DFT results

0.25 ML O(hcp)/Ru(0001) in the (2×2) phase, reaction MoF6 → MoF5* + F*, supercell area 1.01 nm², p_gas = 10 Pa
functional: transition-state theory on r2SCAN+rVV10
remark: this method missed its lab check on sticking probabilities
Arrhenius E_a of the reaction from the adsorbed state at 250 °C: 0.05 eV
log10(ν / s⁻¹) of the reaction out of the adsorbed state at 250 °C: 12.4
lg(k/s⁻¹) for the reaction starting from the adsorbed state, 250 °C: 11.9
log10 of the gross forward rate per site in s⁻¹ at 250 °C, not corrected for the reverse reaction: 4.2

gaseous TeF, name: tellurium monofluoride
functional: PBE0-D3(BJ)//ωB97X-D3(BJ)
remark: this method's mean absolute error is over its lab check's limit
adiabatic EA: 2.09 eV

otherwise clean silicon (001)-(2×1) surface, reaction Ge2H5* → GeH2* + GeH3* (decomposition of an adsorbed fragment; the group's GeH3 moves to a surface Si atom that is bonded to its site, and its Ge atom bonds to a surface Si atom that is bonded to its site) at neighbouring atoms of two dimers in one row (Si-Ge2H5 and Si-H), surface cell area 2.36 nm²
functional: RPBE//r2SCAN+rVV10
remark: not checked against measurements; a state with two lone dangling bonds may have a lower, spin-polarized form
reaction energy (negative = exothermic): 0.17 eV

clean Si(001)-2×1, with its top layer of Ge, reaction N (adatom) + Ge (top layer) → N (top layer) + Ge (adatom) (incorporation of an adatom), 2.36 nm² cell
functional: RPBE//r2SCAN+rVV10
remark: not checked against measurements
incorporation energy (negative if favourable): -0.97 eV

wurtzite gallium mononitride, F_i
functional: HSE06
nearest-neighbor F-N distance (charge state +1): 1.47 Å
nearest-neighbor F-Ga distance (charge state -1): 1.98 Å

gas-phase oxidative addition WCp2 + SiH4 → WH(SiH3)Cp2
functional: transition-state theory with Eckart tunneling on PW6B95-D3(BJ)//ωB97X-D3(BJ)
remark: the same calculation in ωB97M-V missed its lab check on rates; spin-contaminated; needs a change of spin, so may be far slower; may be far slower at low pressure; strong spin-orbit coupling is left out
log10 of the high-pressure-limit rate constant (cm³ molecule⁻¹ s⁻¹) for the singlet pathway at 100 °C: -16.3
log10 of the high-pressure-limit rate constant (cm³ molecule⁻¹ s⁻¹) for the singlet pathway at 200 °C: -15.6
log10 of the high-pressure-limit rate constant (cm³ molecule⁻¹ s⁻¹) for the singlet pathway at 300 °C: -15.1
log10 of the high-pressure-limit rate constant (cm³ molecule⁻¹ s⁻¹) for the singlet pathway at 400 °C: -14.8

amorphous Ga2O3, O atom (neighbours Ga at 1.83 Å (which has 4 O), Ga at 1.91 Å (5 O), Ga at 1.94 Å (5 O)), defect-free, quenched sample 3
functional: r2SCAN ΔSCF
remark: not checked against measurements; a learned potential made the glass
O 1s BE shift vs. mean O BE of the defect-free film: -0.26 eV

breakup of the free negative ion PHCl⁻ into PH and Cl⁻ fragments
functional: ωB97M-V//ωB97X-D3(BJ)
remark: not checked against measurements
energy of dissociation at 0 K: 1.29 eV

hydrogen interstitial (H_i) in a-In-Ga-Zn-O with In:Ga:Zn = 1:2:1, S5 (171-atom structural model)
functional: r2SCAN
remark: a learned potential made the glass; not checked against measurements; the RPA puts such levels lower in energy
level depth E_C − ε(+1/-1) with each charge at its own most stable site (charge -1 limited to the hydride form): -0.54 eV
(+1/-1) charge transition level below the conduction band minimum, between the most stable site of each charge state: -0.26 eV

the aqueous cleavage of the Ge-Sn bond of Ge(OH)3-SnH3 (a cluster model of GeSn) by F⁻, 3 further explicit waters, etchant at 1 mol/L, associative path
functional: LC-ωPBE-D3(BJ)/SMD//B3LYP-D4
remark: this method missed its lab check
relative Gibbs energy of the pre-reactive complex (25 °C, separated reactants as zero): 34.4 kJ/mol
free energy of the Ge–F bond-forming transition state TS1 relative to the isolated reactants at 25 °C: 51.9 kJ/mol
Gibbs free energy at 25 °C of adduct intermediate Int1 referenced to the infinitely separated reactants: 47.4 kJ/mol
Gibbs free energy of TS2 (Ge–Sn bond cleavage) relative to the separated reactants at 25 °C: 116.0 kJ/mol
ΔG of the second intermediate vs. separated reactants (bond broken, new group bound to the center, 25 °C): 111.9 kJ/mol
ΔG(isolated reactants → TS3) at 25 °C with the Ge-O bond forming in TS3: 119.6 kJ/mol

clean (111) facet of Pt, reaction MoCl5 → MoCl4* + Cl* at a full inhibitor layer of acetylacetone (enol) (bound by Hacac → C5H7O2* + ½ H2; 2.4 per nm²), 1.67 nm² surface unit cell
functional: r2SCAN+rVV10
remark: not checked against measurements; a surface atom is drawn up, over an unknown barrier; the inhibitors move aside, over an unknown barrier
ΔE_rxn (separated reactants → adsorbed products): 0.15 eV

scandium trialuminide (Al3Sc) in Pm-3m
functional: r2SCAN + defect scattering theory
remark: not checked against measurements; this defect holds the excess only below a site fraction of about 1e-08 at 400 °C
off-stoichiometry residual resistivity coefficient per at.% Sc excess, for Sc-rich material with V_Al vacancies at low defect concentration: 44.8 μΩ cm

clean m-HfO2(-111), C atom (bonded to 3 H and N; C-N 1.49 Å) of intact adsorbed SiMe3(NMe2), adsorbed at a surface density of 0.76 × 10¹⁴ per cm²
functional: PBEsol ΔSCF on r2SCAN+rVV10 geometries
remark: not checked against measurements
C 1s core-level shift relative to C bonded to 3 H and one N in gas-phase SiMe3(NMe2): -0.42 eV

InGaZnO4 in P2/m, Hg on Ga's site, Ga and Zn ordered in rows, charge 0, spin 1/2, about Cs symmetry, nucleus: O with 1 Hg at 2.09 Å and 3 In at 2.19 to 2.22 Å, 4.27 Å from the atom with the most spin
functional: HSE06
¹⁷O hyperfine coupling (A_xx + A_yy + A_zz)/3: -32.1 MHz
axial component of the ¹⁷O hyperfine tensor, (A∥ − A_iso)/2: -25.7 MHz
eQV_zz/h at the ¹⁷O nucleus: -5.40 MHz
EFG asymmetry (V_xx − V_yy)/V_zz: 0.03
spin density integrated over the atom's Voronoi cell: 0.150 electrons
integrated s spin density inside the atomic PAW sphere: 0.005 electrons

gas-phase dissociative electron attachment e⁻ + SiMe3(NHMe) → SiMe2(NHMe) + CH3⁻
functional: ωB97M-V//ωB97X-D3(BJ)
remark: not checked against measurements
thermodynamic threshold energy at 0 K: 3.91 eV

gaseous Pt(PF3)⁻, doublet, anion of: (trifluorophosphine)platinum
functional: ωB97X-D3(BJ)
Hirshfeld atomic charge of Pt: -0.65 e
Hirshfeld charge on coordinated phosphorus trifluoride: -0.35 e
net Hirshfeld spin population at the Pt site: 0.90
Hirshfeld spin population on the trifluorophosphine ligand: 0.10

amorphous In-Zn oxide (In:Zn = 1:1), In atom (neighbours O at 2.04, 2.09, 2.31 and 2.37 Å; H at 1.70 Å; nearest metal Zn at 3.14 Å; 1.7 Å from the defect) at an O vacancy holding one H (charge -1; as H on metal; the missing O was bonded to 4 In; nearest metals In at 1.9 Å, In at 2.1 Å, In at 2.3 Å, In at 2.6 Å and Zn at 3.1 Å)
functional: r2SCAN
remark: not checked against measurements; a learned potential made the glass; it may ionize in a larger cell; metals trap two of the electrons, and in HSE06 such forms are almost never as stable as charge +1; without the cell's charged background, about 0.2 eV higher per unit of positive charge; with the core hole its sign may differ
initial-state contribution to the In 1s binding energy shift from the average over In atoms in the defect-free film: -0.04 eV
In 1s BE shift (initial state only, same atom, defective minus pristine): -0.30 eV

clean NiAl(110) slab, surface Al atom (bonded to 6 Ni and 4 Al, and to Br of the adsorbate; level with the adsorbate-free surface's top heavy atom) beside reacted HBr (split into Br (on Al and Ni) and H (on Ni)), adsorbed at a surface density of 1.08 × 10¹⁴ per cm²
functional: RPBE ΔSCF on r2SCAN+rVV10 geometries
remark: its lab check passed, but had no case like this; its calibration, in a metal, may not carry over; other products may be lower
binding energy E_b of the aluminum 2p3/2 level with respect to the Fermi energy after calibration to one experimental line: 72.86 eV

a-InGaZnO (In:Ga:Zn = 3:1:1), In atom (bonded to 5 O; 2.74 Å from the defect) at interstitial H (charge +1; as a hydroxyl; nearest metals In at 2.5 Å, Ga at 2.6 Å, In at 2.7 Å, In at 2.7 Å and In at 2.8 Å)
functional: HSE06 on r2SCAN geometries
remark: such values missed their lab check, which had only other elements; a learned potential made the glass
¹¹⁵In nuclear quadrupole coupling constant (C_Q): 187 MHz

SiO2 on Si(001), Si atom (bonded to 1 F at 1.61 Å and 3 Si at 2.33 to 2.43 Å; bonded to the added F; 0.8 Å into the Si from the interface) at a Si dangling bond (backed by three Si) with added F (charge 0; at the interface) in a stack
functional: HSE06 ΔSCF
remark: atoms' shifts narrowly missed their lab check; one small model of the interface; the frozen core made Si's shifts 12% too large in test molecules
Si 2p binding energy shift with respect to the average in the interior of defect-free silicon: 1.10 eV

fcc Ir(111) / 1 atomic plane of bcc Ta(110) / fcc Ir(111) junction, bottom/middle/top, surface cell ratio 6:5:6, ε_max = 0.9%, in-plane rotation of close-packed rows between adjacent crystals 19° (lower interface), 19° (upper interface), leads co-oriented
functional: PBEsol with spin–orbit coupling + Landauer transport
remark: the same calculation in r2SCAN missed its lab check on sharp joins of pure metals; an idealized interface
resistance–area product (RA): 1.02 fΩ m²
mean reflection coefficient for electrons: 64.7 %
area-normalized Landauer conductance: 0.6371 ×10¹⁵ S/m²

reaction Si2H6* → 2 SiH3* on Si-terminated C54-TiSi2(111) precovered with 10.3 Cl per nm², 1.36 nm² surface supercell
functional: optB88-vdW//rev-vdW-DF2
remark: not checked against measurements; the surface itself rearranges; the layer rearranges into a lower form than its reference; an adsorbed state may be short-lived; it may split as it lands; the layer has a lower arrangement that the search missed; may include a further rebuilding of the surface
ΔE of reaction with adsorbates at infinite separation: 0.81 eV

TiN (100), bare, reaction [C6H5N]H* + MoCp2H2 → [C6H5N]MoH(C5H5)2* + H2 (MoCp2H2 = bis(cyclopentadienyl)dihydridomolybdenum) at a full inhibitor layer of aniline (bound by aniline → C6H6N* + ½ H2; 4.5 per nm²), less one molecule per cell,, 1.78 nm² surface unit cell
functional: r2SCAN+rVV10
remark: a spectator ligand has slipped on or left its metal; an unconfirmed saddle
distance between the two reacting hydrogen atoms at the transition state: 0.93 Å
reacting Mo-N distance at the transition state: 2.26 Å
reacting N-H distance at the transition state: 1.48 Å
reacting Mo-H distance at the transition state: 1.83 Å

Ni3Sn-type La3Al in P63/mmc, r2SCAN structure
functional: HSE06
ρ₀λ product along a (constant mean free path approximation): 13.4 ×10⁻¹⁶ Ω m²
resistivity–mean free path product for transport along c, constant-λ approximation: 21.0 ×10⁻¹⁶ Ω m²
ρ×λ figure of merit (constant mean free path, from the isotropic average of the conductivity tensor): 15.3 ×10⁻¹⁶ Ω m²